Co3 Rh2 Ru1 (P3m1); MACE-MPA-0 (machine-learned potential); mean atomic volume: 13 Å^3/atom
La1 O6 Pb2 Ta1 (R-3), R-3 order with 64% unlike pairs; DFT-PBEsol; E_rel (reference: R-3 ordering, 73% unlike pairs): 27.81 meV/atom
hexagonal YPdAl (P-62m), -3% biaxial strain in the (11-20) plane, other dimensions held; DFT-PBE; density of states within about 0.2 eV of the Fermi energy: 0.698 states/eV per atom; strain energy: 26.45 meV/atom; average of the two in-plane principal stresses (tension taken as positive): -7.447 GPa
Au1 In1 S1 Se1 (R3m); SevenNet-l3i5 (machine-learned potential); mean atomic volume: 25 Å^3/atom
Sb1 Se4 V1, 2D form, +1.6% uniaxial strain in its plane, at right angles to a shortest lattice vector, other dimensions held; HSEsol; maximum spin magnetic moment on a single atom: 1.675 Bohr magnetons
O4 Ti1 Zr1 (C2/m); DFT-PBEsol; mean atomic volume: 13 Å^3/atom
O6 Pb1 Sr1 Ti2 (Pmm2), +4.5% shear strain between [001] and [100]; HSEsol; calculated electronic band gap: 3.4 eV; vs experimental value: Pb0.5Sr0.5TiO3 (alloy): optical gap 3.55 eV (film)
Al1 In1 Sb2 (R3m); DFT-PBE (remark: doubtful: the gap is so narrow that the bands may be inverted); directionally averaged hole effective mass (harmonic mean): 0.052 m0